Calculated properties

| compound | space group | case | functional | remark | energy of formation [eV] |
|---|---|---|---|---|---|
| ordered GaP₀.₅As₀.₅ | R3m, #160 | neutral P-site vacancy (V_P) (site 2 of 2), relative to the pure elements, supercell of 32 atoms | LDA | doubtful: it includes the strain energy of another functional's geometry | 3.3 |
| ordered Sn₀.₂₅Ge₀.₂₅Si₀.₅O₂ | Cmm2, #35 | neutral Sn on the Si site (Sn_Si) (site 2 of 2), relative to the pure elements, supercell of 24 atoms | r²SCAN | doubtful: it includes the strain energy of another functional's geometry | 3.2 |
| beta-MnO2 | P42/mnm | neutral O interstitial, 24-atom cell, Mn-rich | r2SCAN+rVV10 | doubtful: it includes the strain energy of another functional's geometry | 9.0 |
| ordered Ta₀.₅Nb₀.₅Al₃ | P4/mmm, #123 | neutral Al-site vacancy (V_Al) (next to 8 Al and 4 Nb), relative to the pure elements, supercell of 32 atoms | GGA-PBE | - | 2.1 |
| AlCuNi | P3m1, #156 | neutral Al on the Ni site (Al_Ni), relative to the pure elements, supercell of 27 atoms | GGA-PBEsol | doubtful: it includes the strain energy of another functional's geometry | -0.7 |
| Cd₂MgO₃ | P3̄m1, #164 | neutral Mg-site vacancy (V_Mg), relative to the pure elements, supercell of 24 atoms | GGA-PBE | - | 7.2 |
| NaOH | Pbcm | neutral Li interstitial, 24-atom cell, from the pure elements | optB88-vdW | doubtful: it includes the strain energy of another functional's geometry | 1.3 |
| WSeTe | - | neutral Te-site vacancy (V_Te) in a sheet, relative to the pure elements, supercell of 36 atoms | rev-vdW-DF2 | doubtful: it includes the strain energy of another functional's geometry | 2.0 |
| NbTaMgO₆ | P4̄2₁m, #113 | neutral Mg on the Ta site (Mg_Ta), relative to the pure elements, supercell of 36 atoms | GGA-PBEsol | - | 8.5 |
| L12 InLa₃ | Pm3̄m, #221 | neutral La-site vacancy (V_La), 32-atom supercell, In-rich conditions | r²SCAN | doubtful | 0.6 |
| ordered ZrGe₀.₅Si₀.₅O₄ | Cmm2, #35 | neutral O-site vacancy (V_O) (site 4 of 4), relative to the pure elements, supercell of 24 atoms | GGA-PBE | - | 4.3 |
| rhombohedral B₄C | R3̄m, #166 | neutral B-site vacancy (V_B) (next to 5 B and 1 C), 30-atom supercell, C-rich conditions | GGA-PBEsol | - | 4.4 |
| Al₅GaP₃As₃ | P3m1, #156 | neutral P on the As site (P_As) (site 2 of 3), relative to the pure elements, supercell of 48 atoms | GGA-PBEsol | doubtful: it includes the strain energy of another functional's geometry | -0.3 |
| RbNiCl3 | P63/mmc | neutral Ni interstitial, 30-atom cell, from the pure elements | PET-OMat-S (machine-learned potential) | - | 1.6 |
| beta-ZrSi | - | neutral interstitial Zr (Zrᵢ), 24-atom supercell, Si-rich conditions | GGA-PBEsol | - | 9.2 |
| HfWO5 | Pm | neutral O vacancy (site 4 of 5), 28-atom cell, from the pure elements | GGA-PBE | - | 4.3 |